DFT (r2SCAN) run on W impurity at the coincidence interface of (111)-oriented Cu and (0001)-oriented Ru, one solute atom per 0.72 nm², matched at 13:12 surface cells, rotated by 16.1°, Ru strained by -2.7% and -2.7% (remark: not checked against measurements; an idealized interface, with no sites tried inside the Ru; the conductor would break within itself first) finished: solute free-surface segregation energy, Cu fracture surface vs bulk Cu substitutional site (negative if favourable) = -0.20 eV
DFT (r2SCAN) run on grain-boundary Re in fcc Cu, S11 (113)[11̄0] symmetric tilt boundary, one solute atom per 0.85 nm² (remark: not checked against measurements) finished: solute segregation energy at the fracture surface, lowest-energy site of both surfaces, relative to a substitutional site in bulk Cu (negative means attraction to the surface) = -0.14 eV
DFT (r2SCAN) run on nickel at the coincidence-lattice interface between the (001) faces of Cu and TiN, one solute atom per 0.83 nm², matched at 13:9 surface cells, rotated by 33.7°, TiN strained by 1.5% and 1.5% (remark: not checked against measurements; an idealized interface, with no sites tried inside the TiN) finished: E_seg,FS (solute, bulk Cu substitutional site to TiN fracture surface, negative if bound) = 1.41 eV
DFT (r2SCAN) run on Ru at the Ta-terminated Cu(111)/B1-TaN(111) coincidence interface, one solute atom per 0.72 nm², matched at 13:9 surface cells, rotated by 13.9°, TaN strained by -2.3% and -2.3% (remark: not checked against measurements; an idealized interface, with no sites tried inside the TaN; the partner has distorted; the conductor would break within itself first) finished: E_seg,FS (solute, bulk Cu substitutional site to TaN fracture surface, negative if bound) = -1.21 eV